First-principles data

nitrogen-vacancy–sulfur complex near the interface of Si₃N₄-capped polar GaN, 1.4 Å into the GaN from interface 1, the Ga face, (0001), of GaN against Si3N4
functional: DFT-r2SCAN
remark: one site in one model; not checked against measurements
passivation reaction energy (negative if exothermic) exchanging atoms with orthorhombic S8 (Fermi level at mid-gap of GaN): -1.82 eV
passivation reaction energy (negative if exothermic) from H2S, releasing H2 (Fermi level at mid-gap of GaN): -1.54 eV